Simulation summary

Crystal, Symmetry, Theory, Remark, Bulk over shear modulus, Longitudinal sound speed [km/s], Transverse sound speed [km/s], Mean sound speed [km/s], Debye temperature [K], Minimum lattice thermal conductivity [W/(m K)]
As1 B1 Si2, I-42d, r2SCAN, -, 1.19, 8.14, 5.13, 5.65, 664, 1.6
BaZn2(AsO4)2, P21/c, r2SCAN, -, 2.92, 4.28, 2.08, 2.33, 276, 0.74
In3 Mn1 O6, R-3, r2SCAN+U, -, 2.56, 6.18, 3.13, 3.51, 451, 1.3
Au4 Ti1, I4/m, r2SCAN, "metallic, and in good metals electrons carry most of the heat", 3.60, 3.64, 1.64, 1.85, 214, 0.58